DFT results

InGa2Al2P5 (Imm2, No. 44) by PBEsol → incompressibility 82 GPa
TaV2C3 (P-62c) by PET-OMat-S (machine-learned potential) → incompressibility 294 GPa
ScInN2 (Pmm2) by SevenNet-l3i5 (machine-learned potential) → incompressibility 180 GPa
MgSiO3 (R32, No. 155) by rigid-ion Morse (force field) → incompressibility 215 GPa; vs expt.: MgSiO3 (enstatite, orthorhombic pyroxene): bulk modulus 107.8 GPa (298 K, adiabatic, isotropic average)
BaPbAlTaO6 (F-43m, No. 216) by revPBE → incompressibility 157 GPa
Sc5AlN6 (P31m) by PBE → incompressibility 160 GPa
Ca4Sb2Se (P-6m2, No. 187) by PET-OMat-S (machine-learned potential) → incompressibility 33 GPa
Ta2Nb4C3 (C2/m, No. 12) by PET-OMAD-S (machine-learned potential) → incompressibility 201 GPa
MgLuYAl (F-43m, No. 216) by PBEsol → incompressibility 60 GPa
SnGeSeS (Pm, No. 6) by r2SCAN+rVV10 → incompressibility 31 GPa
Te3Se5 (Pm-3m, No. 221) by LAK → incompressibility 59 GPa
InGa2Al2As5 (Cm, No. 8) by PET-MAD-S 1.6+D3(BJ) (machine-learned potential) → incompressibility 66 GPa
TaNb3 (Fm-3m, No. 225) by r2SCAN → incompressibility 185 GPa
AlVC2 (R3m, No. 160) by PET-MAD-S 1.6+D3(BJ) (machine-learned potential) → incompressibility 174 GPa
LaNiBP (P4/nmm, No. 129) by PBEsol → incompressibility 115 GPa
D03 Ta3W by PET-MAD-S 1.6 (machine-learned potential) → incompressibility 162 GPa